Computed values

1. MoVTi2Se8 [P2/m, monoclinic], on the lattice of MoVSn2Se8: rev-vdW-DF2 mean distance to the nearest neighbour 2.578 Å, mean distance from the Ti site to its 6 nearest neighbours 2.619 Å
2. MoSTe [P3m1, trigonal], +1% biaxial strain in the (0001) plane, other dimensions held: PBE+D3(BJ) mean distance to the nearest neighbour 2.546 Å, shortest distance from S to its first shell of neighbours 2.422 Å, longest distance from S to its first shell of neighbours 2.447 Å
3. CrTaO4 [Cmmm], on the lattice of CrVO4: DFT-PBE mean distance to the nearest neighbour 1.904 Å, mean distance from the Ta site to its 6 nearest neighbours 1.949 Å
4. Cs2NaYCl6 [Fm-3m], on the lattice of Cs2NaLaCl6: DFT-PBEsol mean distance to the nearest neighbour 2.892 Å, mean distance from the Y site to its 6 nearest neighbours 2.625 Å
5. InGaO3 [R3m], on the lattice of InAlO3: DFT-PBE mean distance to the nearest neighbour 1.920 Å, mean distance from the Ga site to its 6 nearest neighbours 1.899 Å
6. MnFe3B4 [Pm], +2% biaxial strain in the (001) plane, other dimensions held: DFT-PBEsol mean distance to the nearest neighbour 1.982 Å, shortest distance from Fe to its first shell of neighbours 2.138 Å, longest distance from Fe to its first shell of neighbours 2.212 Å
7. DyAlO3 [R-3c], on the lattice of PrAlO3: DFT-PBEsol mean distance to the nearest neighbour 1.981 Å, mean distance from the Dy site to its 12 nearest neighbours 2.659 Å
8. zirconium mononitride [Fm-3m, cubic], on the lattice of TiN: DFT-PBEsol mean distance to the nearest neighbour 2.105 Å, mean distance from the Zr site to its 6 nearest neighbours 2.105 Å
9. YSc3GaN5 [I4mm, tetragonal], on the lattice of YSc3InN5: DFT-PBEsol mean distance to the nearest neighbour 2.168 Å, mean distance from the Ga site to its 6 nearest neighbours 2.246 Å
10. ordered Si0.5Sn0.5 [Cm, monoclinic], +2% biaxial strain in the (100) plane, other dimensions held: DFT-PBEsol mean distance to the nearest neighbour 2.509 Å, shortest distance from Si to its first shell of neighbours 2.371 Å, longest distance from Si to its first shell of neighbours 2.745 Å
11. B27-titanium monoboride, +1.6% biaxial strain in the (001) plane, other dimensions held: DFT-PBEsol mean distance to the nearest neighbour 2.090 Å, shortest distance from Ti to its first shell of neighbours 2.352 Å, longest distance from Ti to its first shell of neighbours 2.532 Å
12. RuFe5Pt2 [Cmmm, orthorhombic], +1.5% shear strain between [100] and [010]: DFT-PBE mean distance to the nearest neighbour 2.623 Å, shortest distance from Pt to its first shell of neighbours 2.620 Å, longest distance from Pt to its first shell of neighbours 2.697 Å
13. Ba3SO6, 2D slab: DFT-PBEsol mean distance to the nearest neighbour 1.947 Å, height between the outermost atoms 6.356 Å, lattice constant a 6.260 Å, lattice constant b 7.534 Å, mean distance from the Ba site to its first shell of neighbours 2.601 Å
14. HfZr2SnSe8 [Cm, monoclinic], on the lattice of HfZr2SnS8: r2SCAN+D3(BJ) mean distance to the nearest neighbour 2.635 Å, mean distance from the Se site to its 3 nearest neighbours 2.650 Å
15. ScGa2N3 [P3m1, trigonal], on the lattice of ScIn2N3: DFT-PBEsol mean distance to the nearest neighbour 2.092 Å, mean distance from the Ga site to its 4 nearest neighbours 2.118 Å
16. manganese(IV) oxide [P42/mnm, tetragonal], on the lattice of TcO2: DFT-PBEsol mean distance to the nearest neighbour 1.875 Å, mean distance from the Mn site to its 6 nearest neighbours 1.947 Å
17. NdFeSi [P4/nmm, tetragonal], -4.5% biaxial strain in the (001) plane, other dimensions held: DFT-PBE (remark: doubtful) mean distance to the nearest neighbour 2.500 Å, shortest distance from Nd to its first shell of neighbours 2.932 Å, longest distance from Nd to its first shell of neighbours 3.427 Å
18. diarsenic trisulfide, 2D slab: DFT-PBE mean distance to the nearest neighbour 2.321 Å, height between the outermost atoms 6.151 Å, lattice constant a 3.583 Å, lattice constant b 9.183 Å, mean distance from the S site to its first shell of neighbours 2.509 Å
19. BiSb3Se2Te4 [R3m, rhombohedral], -4.5% biaxial strain in the (0001) plane, other dimensions held: PBE+D3(BJ) mean distance to the nearest neighbour 2.944 Å, shortest distance from Bi to its first shell of neighbours 2.993 Å, longest distance from Bi to its first shell of neighbours 3.005 Å
20. GeSi2O6 [C2], -3% uniaxial strain along [100], other dimensions held: DFT-PBE mean distance to the nearest neighbour 1.655 Å, shortest distance from O to its first shell of neighbours 1.637 Å, longest distance from O to its first shell of neighbours 1.768 Å
21. CdMn2ZnSe4 [Pm], +3% biaxial strain in the (100) plane, other dimensions held: DFT-PBE mean distance to the nearest neighbour 2.556 Å, shortest distance from Se to its first shell of neighbours 2.499 Å, longest distance from Se to its first shell of neighbours 2.708 Å
22. Sn2Sb2Te5 [R3m, rhombohedral], +2% biaxial strain in the (0001) plane, other dimensions held: r2SCAN+rVV10 mean distance to the nearest neighbour 3.038 Å, shortest distance from Te to its first shell of neighbours 2.990 Å, longest distance from Te to its first shell of neighbours 3.416 Å
23. SrTaO3 [Pm-3m], on the lattice of SrRuO3: DFT-PBEsol mean distance to the nearest neighbour 2.118 Å, mean distance from the Ta site to its 6 nearest neighbours 1.956 Å
24. ordered GaP0.25As0.75 [R3m, rhombohedral], on the lattice of In4PAs3: DFT (r2SCAN) mean distance to the nearest neighbour 2.601 Å, mean distance from the Ga site to its 4 nearest neighbours 2.624 Å